Computed values

| crystal | case | method | remark | ΔE vs. the preferred site-symmetry--3 configuration [eV] | mean bond distance between the bismuth atom and its first neighbours [Å] | shortest nearest-neighbour bond length at the bismuth atom [Å] | longest bond length around Bi [Å] | off-centre displacement of bismuth [Å] |
|---|---|---|---|---|---|---|---|---|
| Bi-substituted In2O3 (Ia-3, 6.25% of the In sublattice, dopant concentration 1.9×10²¹ cm⁻³) | periodic array of neutral dopants, site beside 6 O, at the undoped r2SCAN lattice, a competing form, moved to the site beside 6 O, site symmetry 2 | r2SCAN | not checked against measurements | 0.01 | 2.316 | 2.255 | 2.363 | 0.02 |